r2SCAN meta-GGA gives a free-standing 1.01 nm diameter [110] nanowire of ScAl (Pm-3m) (20 atoms per repeat, as Al10Sc10) (remark: magnetic here, unlike the bulk, perhaps spuriously) a Fermi-level density of states D(EF) after broadening (EF lying in the energy gap) of 0.108 states/(eV atom).
PBEsol on rescaled r²SCAN geometries predicts that a suspended 0.46 nm diameter [100]-oriented nanowire of W2N (I4_1/amd, no. 141) (6 atoms per repeat, as W4N2) (remark: run without spin, though it may be magnetic) has a N(EF) of 1.09 states/(eV atom).
r²SCAN on PBEsol geometries gives randomly placed Pt atoms on Cu sites in CuAl2 (I4/mcm) (2.9 per 100 lattice sites, or 9% of the Cu sites) a N(EF) of 0.32 states/(eV atom).
r²SCAN on PBEsol geometries predicts that randomly distributed substitutional P on Al sites in Al3Sc (Pm-3m, no. 221) (5.8 per 100 lattice sites, or 8% of the Al sites) has a N(EF) of 0.34 states/(eV atom).
r2SCAN meta-GGA gives a freestanding 0.67 nm (101) film of Os2Al3 (I4/mmm, no. 139) (11 atomic layers, both faces Al-terminated and cut 0.59 Å above the next Al layer) a N(EF) of 0.452 states/(eV atom).
r2SCAN meta-GGA predicts that a freestanding 0.71 nm (111) film of Au (Fm-3m, no. 225) (3 atomic layers, with 6.8 H atoms/nm² adsorbed in an ordered layer on the top face) (remark: the adsorbed layer is unstable against desorbing as molecules) has a density of states at the Fermi energy per conductor atom of 0.316 states/(eV atom).
DFT (PBEsol) predicts that randomly distributed substitutional C on Si sites in ZrSi2 (Cmcm, no. 63) (5.9 per 100 lattice sites, or 9% of the Si sites) has a N(EF) of 0.26 states/(eV atom).
PBEsol on rescaled r²SCAN geometries gives a freestanding 3.07 nm (100) film of CoSi (P2_13, no. 198) (56 atomic layers, both faces Co/Si-terminated and cut 1.32 Å above the next Co/Si layer) (remark: functionals differ widely on its moments) a N(EF) of 0.317 states/(eV atom).
RPBE on rescaled r²SCAN geometries predicts that a freestanding 0.44 nm (10-10) film of Pd2Al3 (P-3m1, no. 164) (4 atomic layers, both faces Al-terminated) has a N(EF) of 0.431 states/(eV atom).
r2SCAN meta-GGA predicts that a freestanding 0.65 nm (11-20) film of MoP (P-6m2, no. 187) (4 atomic layers, with 5.6 N atoms/nm² adsorbed in an ordered layer on the top face) (remark: magnetic here, unlike the bulk, perhaps spuriously; functionals differ widely on its moments) has a density of states at the Fermi energy per conductor atom of 0.509 states/(eV atom).
DFT (PBEsol) gives randomly placed Al atoms on Nb sites in Nb3Al (Pm-3n) (6.2 per 100 lattice sites, or 8% of the Nb sites) a N(EF) of 1.1 states/(eV atom).
r²SCAN on PBEsol geometries gives randomly placed Zn atoms on Rh sites in Rh (Fm-3m) (5.8 per 100 lattice sites) a N(EF) of 1.2 states/(eV atom).